{"formula": "alpha-quartz SiO2", "sg": "#154", "case": "C–O defect pair (C_Si–O_i), charge 0, C1 symmetry, local vibrational mode: the highest of 5, in a phonon gap", "xc": "PBEsol at r²SCAN's lattice", "remark": "its lab check passed, but had no case like this", "harmonic wavenumber [cm-1]": 1020}